[r2SCAN+rVV10] CuRbSb2Se4 in Cmcm, #63: volume = 26.6 A^3/atom
[r2SCAN+rVV10] MnI2 in P4_2/nmc, #137: volume = 38.0 A^3/atom